DFT results

BiSbAs₂O₁₀ (space group P1̄) was studied in MACE-MPA-0 (machine-learned potential), where its lowest optical phonon at the zone centre (negative if imaginary) equals 57.85 cm⁻¹.
Si₃Sb₄ (space group P6₃/m) was studied in PET-OMat-S (machine-learned potential), where its lowest optical phonon at the zone centre (negative if imaginary) equals -53.60 cm⁻¹.
Within GGA-PBEsol, In3GaPSb3 (space group Pmm2) is found to have a lowest optical phonon at the zone centre (negative if imaginary) of 34.36 cm⁻¹.
Within GGA-PBEsol, ordered GaP₀.₆As₀.₄ (space group Imm2) is found to have a lowest optical phonon at the zone centre (negative if imaginary) of 68.62 cm⁻¹.
Within GGA-PBEsol, SnWO5 (space group Pmc21) is found to have a lowest optical phonon at the zone centre (negative if imaginary) of 37.21 cm⁻¹, a mean electronic relative permittivity of 3.877 and a long-wavelength refractive index (mean over directions) of 1.969.
MoCSi (space group I4mm) was studied in GGA-PBEsol, where its lowest optical phonon at the zone centre (negative if imaginary) equals 121.8 cm⁻¹.
NiCu₂ (space group Fm3̄m) was studied in RPBE, where its lowest optical phonon at the zone centre (negative if imaginary) equals 165.6 cm⁻¹.
Within GGA-PBE, Zr₃Si₅C₈ (space group P3m1) (+1% uniaxial deformation along [0001]) is found to have a lowest optical phonon at the zone centre (negative if imaginary) of -27.93 cm⁻¹.
Pb2SSe (space group R-3m) (+1% biaxial strain in the (0001) plane) was studied in GGA-PBEsol, where its lowest optical phonon at the zone centre (negative if imaginary) equals 50.01 cm⁻¹.
Within PET-OMat-S (machine-learned potential), CsNaSnN₂ (space group P4̄m2) is found to have a lowest optical phonon at the zone centre (negative if imaginary) of 44.35 cm⁻¹.
Mo2Se3Te (space group P3m1) (+1% biaxial strain in the (0001) plane, other dimensions held) was studied in PBE+D3(BJ), where its lowest optical phonon at the zone centre (negative if imaginary) equals 29.21 cm⁻¹.
Within GGA-PBE, hexagonal close-packed Ru is found to have a lowest optical phonon at the zone centre (negative if imaginary) of 191.4 cm⁻¹.